Calculated properties

Compound, Space group, Functional, Remark, Result
CaMg3Se4, "Pm-3m, #221", PET-OMAD-S (machine-learned potential), -, Voigt–Reuss–Hill shear modulus 38.73 GPa; Young's modulus (Voigt–Reuss–Hill average) 96.11 GPa; maximum zone-centre phonon frequency ω_max of the modelled cell 265.7 cm-1; excess enthalpy over a mechanical mixture of Fm-3m MgSe and Fm-3m CaSe 44.19 meV per atom; ν (Hill average) 0.241; longitudinal acoustic velocity (polycrystalline average) 5.252 km/s
Sc2AlN3, "P-3m1, #164", r²SCAN, -, Voigt–Reuss–Hill shear modulus 158.9 GPa; Young's modulus (Voigt–Reuss–Hill average) 386.8 GPa; C11 457.0 GPa; C12 129.2 GPa; C13 93.53 GPa
CdTiBr6, R-3, SevenNet-l3i5 (machine-learned potential), -, Voigt–Reuss–Hill shear modulus 9.11 GPa; Young's modulus (Voigt–Reuss–Hill average) 23.35 GPa; C11 26.54 GPa; C12 8.41 GPa; C13 14.31 GPa; C33 39.08 GPa
HgSn4Se5, I4/m, PET-MAD-S 1.6 (machine-learned potential), -, Voigt–Reuss–Hill shear modulus 16.95 GPa; Young's modulus (Voigt–Reuss–Hill average) 45.89 GPa; C11 73.42 GPa; C12 48.04 GPa; C13 32.57 GPa; C33 98.08 GPa
CdBe2S2Se, Imm2, GGA-PBEsol, -, Voigt–Reuss–Hill shear modulus 39.45 GPa; Young's modulus (Voigt–Reuss–Hill average) 101.1 GPa; ν (Hill average) 0.281; longitudinal acoustic velocity (polycrystalline average) 5.530 km/s; polycrystalline shear wave velocity 3.052 km/s
ordered TiS1.75Te0.25, "R3m, #160", PET-MAD-S 1.6 (machine-learned potential), -, Voigt–Reuss–Hill shear modulus 25.81 GPa; Young's modulus (Voigt–Reuss–Hill average) 65.82 GPa; C11 76.84 GPa; C12 29.24 GPa; C13 32.52 GPa; C33 100.8 GPa
CrAlGa3, "R-3m, #166", SevenNet-0 (machine-learned potential), -, Voigt–Reuss–Hill shear modulus 39.63 GPa; Young's modulus (Voigt–Reuss–Hill average) 105.5 GPa; maximum zone-centre phonon frequency ω_max of the modelled cell 409.2 cm-1; ν (Hill average) 0.331; longitudinal acoustic velocity (polycrystalline average) 5.434 km/s; polycrystalline shear wave velocity 2.732 km/s
ScZnAsO, P4/nmm, PET-MAD-S 1.6 (machine-learned potential), -, Voigt–Reuss–Hill shear modulus 22.01 GPa; Young's modulus (Voigt–Reuss–Hill average) 60.73 GPa; C11 184.8 GPa; C12 48.70 GPa; C13 44.34 GPa; C33 125.8 GPa
Sn2GeSi5, Cmm2, GGA-PBEsol, -, "Voigt–Reuss–Hill shear modulus 44.66 GPa; Young's modulus (Voigt–Reuss–Hill average) 111.2 GPa; ν (Hill average) 0.245; theoretical Vickers hardness (Hv, empirical model) 6.744 GPa; longitudinal acoustic velocity (polycrystalline average) 5.775 km/s; polycrystalline shear wave velocity 3.354 km/s"
Ti6Nb3Ni2Pd, "Cmmm, #65", MACE-MPA-0 (machine-learned potential), -, Voigt–Reuss–Hill shear modulus 26.85 GPa; Young's modulus (Voigt–Reuss–Hill average) 75.61 GPa; maximum zone-centre phonon frequency ω_max of the modelled cell 238.9 cm-1; excess enthalpy over a mechanical mixture of P4/mmm Ti2NbPd and P4/mmm Ti2NbNi 6.679 meV per atom; ν (Hill average) 0.408; longitudinal acoustic velocity (polycrystalline average) 5.025 km/s
Pt5SiP, "P4/mmm, #123", PET-OMat-S (machine-learned potential), -, Voigt–Reuss–Hill shear modulus 42.87 GPa; Young's modulus (Voigt–Reuss–Hill average) 120.6 GPa; C11 267.9 GPa; C12 245.0 GPa; C13 154.7 GPa; C33 299.8 GPa
Cd2CuZnO4, P-42m, r²SCAN, doubtful: it relaxed to a cell whose proportions differ from the given one's by over 8%, Voigt–Reuss–Hill shear modulus 24.99 GPa; Young's modulus (Voigt–Reuss–Hill average) 68.82 GPa; maximum zone-centre phonon frequency ω_max of the modelled cell 562.9 cm-1; maximum local spin moment 0.656 Bohr magnetons; excess enthalpy over a mechanical mixture of P-43m Cd3ZnO4 and P-43m Cu3ZnO4 2.417 meV per atom; ν (Hill average) 0.377
Al2BPAs2, "P3m1, #156", PET-MAD-S 1.6 (machine-learned potential), -, Voigt–Reuss–Hill shear modulus 51.77 GPa; Young's modulus (Voigt–Reuss–Hill average) 128.5 GPa; C11 141.4 GPa; C12 45.27 GPa; C13 42.74 GPa; C33 209.6 GPa
PbSnSSe, "Pmm2, #25", PET-OMAD-S (machine-learned potential), -, Voigt–Reuss–Hill shear modulus 19.28 GPa; Young's modulus (Voigt–Reuss–Hill average) 50.14 GPa; ν (Hill average) 0.300; longitudinal acoustic velocity (polycrystalline average) 3.142 km/s; polycrystalline shear wave velocity 1.679 km/s; Debye temperature ΘD from the average sound velocity 187.2 K
W2MoB2, "P4/mbm, #127", SevenNet-0 (machine-learned potential), -, Voigt–Reuss–Hill shear modulus 61.01 GPa; Young's modulus (Voigt–Reuss–Hill average) 171.3 GPa; C11 369.2 GPa; C12 284.5 GPa; C13 252.7 GPa; C33 369.6 GPa
Ti2VAlC2, P3m1, MACE-MPA-0 (machine-learned potential), -, Voigt–Reuss–Hill shear modulus 117.5 GPa; Young's modulus (Voigt–Reuss–Hill average) 288.6 GPa; C11 354.9 GPa; C12 117.5 GPa; C13 90.48 GPa; C33 295.3 GPa
WNi3Pd, "Cm, #8", SevenNet-0 (machine-learned potential), doubtful: it relaxed to a cell whose proportions differ from the given one's by over 8%, Voigt–Reuss–Hill shear modulus 59.13 GPa; Young's modulus (Voigt–Reuss–Hill average) 164.0 GPa; maximum zone-centre phonon frequency ω_max of the modelled cell 242.6 cm-1; excess enthalpy over a mechanical mixture of I4/m WPd4 and I4/m WNi4 14.99 meV per atom; ν (Hill average) 0.387; longitudinal acoustic velocity (polycrystalline average) 5.075 km/s
ZrTaGa, Imma, PET-OMAD-S (machine-learned potential), -, Voigt–Reuss–Hill shear modulus 61.25 GPa; Young's modulus (Voigt–Reuss–Hill average) 159.6 GPa; ν (Hill average) 0.303; longitudinal acoustic velocity (polycrystalline average) 4.588 km/s; polycrystalline shear wave velocity 2.438 km/s; Debye temperature ΘD from the average sound velocity 307.4 K
CuBiZrS4, "Imma, #74", GGA-PBEsol, -, Voigt–Reuss–Hill shear modulus 31.18 GPa; Young's modulus (Voigt–Reuss–Hill average) 82.37 GPa; ν (Hill average) 0.321; longitudinal acoustic velocity (polycrystalline average) 4.672 km/s; polycrystalline shear wave velocity 2.400 km/s; Debye temperature ΘD from the average sound velocity 287.5 K
Cd4SSe2Te, "P4mm, #99", PET-MAD-S 1.6 (machine-learned potential), -, Voigt–Reuss–Hill shear modulus 23.45 GPa; Young's modulus (Voigt–Reuss–Hill average) 61.45 GPa; C11 99.16 GPa; C12 41.72 GPa; C13 41.28 GPa; C33 57.58 GPa
Al4NP2As, "Pmm2, #25", PET-MAD-S 1.6 (machine-learned potential), -, "Voigt–Reuss–Hill shear modulus 58.61 GPa; Young's modulus (Voigt–Reuss–Hill average) 145.4 GPa; ν (Hill average) 0.241; theoretical Vickers hardness (Hv, empirical model) 8.851 GPa; longitudinal acoustic velocity (polycrystalline average) 7.575 km/s; polycrystalline shear wave velocity 4.426 km/s"
Mg3Hg5S5Te3, "P3m1, #156", PET-OMat-S (machine-learned potential), -, Voigt–Reuss–Hill shear modulus 13.29 GPa; Young's modulus (Voigt–Reuss–Hill average) 36.03 GPa; C11 59.43 GPa; C12 32.31 GPa; C13 30.56 GPa; C33 68.42 GPa
MgBe2ZnSe2S2, "P2, #3", PET-OMat-S (machine-learned potential), -, Voigt–Reuss–Hill shear modulus 33.92 GPa; Young's modulus (Voigt–Reuss–Hill average) 86.94 GPa; maximum zone-centre phonon frequency ω_max of the modelled cell 522.8 cm-1; excess enthalpy over a mechanical mixture of P-42m MgBe2ZnSe4 and P-42m MgBe2ZnS4 10.51 meV per atom; ν (Hill average) 0.281; longitudinal acoustic velocity (polycrystalline average) 5.623 km/s
Rh2In3, "P-3m1, #164", PET-OMat-S (machine-learned potential), -, Voigt–Reuss–Hill shear modulus 42.99 GPa; Young's modulus (Voigt–Reuss–Hill average) 113.8 GPa; C11 162.4 GPa; C12 79.01 GPa; C13 73.58 GPa; C33 190.1 GPa